First-principles data

Within DFT-HSE06, Cl on O's site in La2TiO5 (Pnma) (site 4c at 0.26 0.25 0.38) is found to have a (0/-1) defect level below the bottom of the conduction band of 0.90 eV.

The Al$_{\mathrm{Mg}}$ defect in Cu$_2$MgS$_4$Ti (I-42m, no. 121) was studied in r2SCAN with HSE06 band edges (remark: further charges may be stable), where its N$_{unpaired}$ (q = -1) equals 2.

FePtRuTa (Pmmm, no. 47) was studied in r2SCAN with spin–orbit coupling, where its orbital moment of Ru for a-axis magnetisation equals 0.016 μ_B and its orbital moment of Pt for a-axis magnetisation equals 0.006 μ_B.

AuPd$_6$Rh (P4/mmm, no. 123) was studied in r2SCAN with spin–orbit coupling, where its orbital moment μ$_L$ of Rh for spins parallel to the c axis equals 0.130 μ_B and its orbital moment of Rh for a-axis magnetisation equals 0.129 μ_B.

The 193Ir Mössbauer spectrum of Ir$_2$NiZn$_3$ (Cmmm, no. 65) was studied in DFT-r2SCAN, where its Ir quadrupole splitting equals 0.11 mm/s.

Within DFT-r2SCAN, the 193Ir Mössbauer spectrum of AgIrLa$_2$O$_6$ (R-3, no. 148) is found to have an Ir quadrupole splitting of -4.53 mm/s, a V$_{zz}$ at the Ir nucleus of -29.4 ×10²¹ V/m² and an iridium electric field gradient (EFG) asymmetry parameter of 0.08.

FeNi2Rh (I4/mmm) was studied in r2SCAN with spin–orbit coupling, where its orbital moment μ$_L$ of Fe for spins parallel to the c axis equals 0.053 μ_B, its orbital moment μ$_L$ of Rh for spins parallel to the c axis equals 0.058 μ_B, its orbital moment of Fe for a-axis magnetisation equals 0.058 μ_B and its orbital moment of Rh for a-axis magnetisation equals 0.061 μ_B.

the tin–InAlP$_2$(001) interface was studied in r2SCAN with HSE06 band edges (remark: this method failed a lab check: a barrier's change between two contacts on one III–V crystal; this method failed a lab check: a barrier's change between two nitrides or other such compounds on Si or Ge), where its Schottky barrier height for electrons equals 0.83 eV.

CoPtSi$_4$ (P4/mmm, no. 123) was studied in DFT-r2SCAN, where its V$_{zz}$ at the Pt nucleus equals 2.68 ×10²¹ V/m² and its platinum electric field gradient (EFG) asymmetry parameter equals 0.00.

Within r2SCAN with HSE06 band edges, O vacancy in double perovskite Ba2MgWO6 (Fm-3m) (remark: further charges may be stable) is found to have a N$_{unpaired}$ (q = 0) of 2.

Within DFT-r2SCAN, LaTaN3 (Cm) is found to have a La RMS displacement per axis at 298 K of 0.069 angstrom, a Ta RMS displacement per axis at 298 K of 0.058 angstrom and a N RMS displacement per axis at 298 K of 0.073 angstrom.

Within DFT-r2SCAN, In$_2$La$_3$Mg$_3$Pt (P-62m, no. 189) is found to have a V$_{zz}$ at the Pt nucleus of -26.3 ×10²¹ V/m² and a platinum electric field gradient (EFG) asymmetry parameter of 0.00.

Within r2SCAN+U+rVV10, CCoO$_5$ (P1, no. 1) is found to have an intralayer electron effective mass of 9.7 mₑ, an electron effective mass for density of states calculations of 9.8 mₑ, a conduction band effective density of states N$_c$ at 300 K of 7.7e+20 cm⁻³, an energy difference from the first conduction band to the next with the same spin of 0.03 eV, an exchange splitting between the conduction band minima of the two spin channels of 1.67 eV and a hole effective mass m$_h$* of 3.7 mₑ.

BaSb$_2$Sr (P-62m, no. 189) was studied in r2SCAN+rVV10 shifted to the HSE06 gap, where its α at 589 nm (direct transitions only) equals 9.9 per μm.

Sc8CoPt2 (C2/m) was studied in r2SCAN with spin–orbit coupling, where its Co orbital moment for magnetization along [0.06 0 1] equals 0.046 μ_B.

Within r2SCAN+rVV10, a tin disulfide (0001)/silicon(111) junction is found to have a work of separation of 1.56 J/m^2 and an interface dipole potential of 1.15 eV.

Within DFT-r2SCAN, the 193Ir Mössbauer spectrum of Ga$_3$Ir$_2$Sr$_2$ (C2/m, no. 12) is found to have an Ir quadrupole splitting of -4.57 mm/s, a V$_{zz}$ at the Ir nucleus of -27.5 ×10²¹ V/m² and an iridium electric field gradient (EFG) asymmetry parameter of 0.69.

CaLi$_3$MnN$_3$ (R-3, no. 148) was studied in r2SCAN with spin–orbit coupling, where its MCA constant equals 0.028 MJ/m³ and its magnetic anisotropy energy (MAE) equals 0.015 meV per magnetic atom.

the titanium nitride (001)–CuAl2-structured dinickel boride (112) interface was studied in r2SCAN+rVV10, where its equilibrium wetting angle θ$_{eq}$ equals 51 deg.

Cl on O's site in BaCaO2 (Pnma) (site 4c at 0.16 0.25 0.75, in the growth that favours it most) was studied in r2SCAN with HSE06 band edges (remark: further charges may be stable), where its formation energy ΔE$_f$ with the Fermi level at the center of the bandgap equals 0.30 eV.

Ag$_3$AuPt$_3$ (P6$_3$/m, no. 176) was studied in DFT-r2SCAN, where its V$_{zz}$ at the Pt nucleus equals -3.94 ×10²¹ V/m², its platinum electric field gradient (EFG) asymmetry parameter equals 0.54, its V$_{zz}$ at the Au nucleus equals 7.63 ×10²¹ V/m² and its gold electric field gradient (EFG) asymmetry parameter equals 0.00.

Electrons in SrAl12O19 (P63/mmc) was studied in HSE06 with spin–orbit coupling, where its thermoelectric power at 600 K and a carrier density of 1e+18 cm⁻³ equals -477 μV K⁻¹, its thermoelectric power at 600 K and a carrier density of 1e+19 cm⁻³ equals -282 μV K⁻¹ and its thermoelectric power at 600 K and a carrier density of 1e+20 cm⁻³ equals -112 μV K⁻¹.

Within DFT-r2SCAN, C$_4$TaZr$_4$ (I4/m, no. 87) is found to have an energy above hull (E$_{hull}$) of 73 meV per atom, a total density of states (TDOS) at E$_F$ of 0.42 per eV per atom, an unrenormalized Sommerfeld coefficient γ$_0$ of 8.91 mJ/(mol K²) and a DOS at the Fermi level (SOC included) of 0.44 per eV per atom.

Within DFT-r2SCAN, V3Ru4Ga (Pmmm) is found to have a magnon stiffness constant D of 1170 meV Å² and an A$_{exch}$ of 6.0 pJ/m.